DFT results

polar o-HfO₂ co-doped with cation-site V (12.5%) and anion-site N (6.25%), zero stress, single Hf₂₈V₄O₆₀N₄ SQS, single domain, axis 1 ∥ long axis, axis 3 ∥ P (fluorite reference); DFT-LDA (remark: not checked against measurements); piezoelectric constant e33 -2.65 C/m²; piezoelectric constant e31 -4.43 C/m²; piezoelectric constant e32 -2.97 C/m²; piezoelectric constant e15 -0.70 C/m²; piezoelectric constant e24 0.52 C/m²
Li-Ta co-doped wurtzite GaN with 4.17% Li and 4.17% Ta on the cation sites, zero stress, one Ga₄₄Li₂Ta₂N₄₈ special quasirandom structure (SQS), single-domain; DFT (r2SCAN) (remark: not checked against measurements); piezoelectric constant e33 0.80 C/m²; piezoelectric constant e31 -0.38 C/m²; piezoelectric constant e15 -0.25 C/m²; piezoelectric constant e31,f of a clamped film -0.59 C/m²
polar o-HfO₂ co-doped on the cation sublattice with Sc (12.5%) and W (6.25%), zero stress, single Hf₂₆Sc₄W₂O₆₄ SQS, single domain, axis 1 ∥ long axis, axis 3 ∥ P (fluorite reference); hybrid DFT (HSE06) (remark: not checked against measurements); piezoelectric constant e33 -1.61 C/m²; piezoelectric constant e31 -2.73 C/m²; piezoelectric constant e32 -1.70 C/m²; piezoelectric constant e15 -0.52 C/m²; piezoelectric constant e24 0.40 C/m²
Ca-doped wurtzite ZnS with Ca on 33.3% of cation sites, zero stress, one Zn₃₂Ca₁₆S₄₈ special quasirandom structure (SQS), single-domain; DFT (r2SCAN) (remark: not checked against measurements); piezoelectric constant e33 1.06 C/m²; piezoelectric constant e31 -0.21 C/m²; piezoelectric constant e15 -0.23 C/m²; piezoelectric constant e31,f of a clamped film -0.83 C/m²